First-principles data

Formula & Space group & Method & Remark & Highest phonon wavenumber at q = 0 (without LO–TO splitting) [1/cm] \\
\hline
ordered Sn₀.₂Si₀.₈C & P3m1, no. 156 & MACE-MPA-0 (machine-learned potential) & without LO-TO splitting & 826 \\